DFT results

Calculations on AlN with dual cation substitution by Zn (8.33%) and Hf (8.33%) in the layered-hexagonal (h-BN-type) phase, layers held planar (on a wurtzite-phase (0001) template at 0% epitaxial strain, single quasirandom Al40Zn4Hf4N48 supercell) with r2SCAN (remark: not checked against measurements) yield a film energy relative to the wurtzite-type film of 362.4 meV per formula unit.
With HSE06 on r2SCAN+rVV10 geometries, we obtain for Si-doped layered hexagonal Al0.75Sc0.25N with charge-compensating cation vacancies (Si on 6.25%, vacancies on 2.08% of cation sites), layers held flat (on a wurtzite-phase (0001) template at +1% epitaxial strain, single quasirandom Al32Sc12Si3N48 supercell) (remark: not checked against measurements) a film energy relative to the wurtzite-type film of 224.9 meV per formula unit.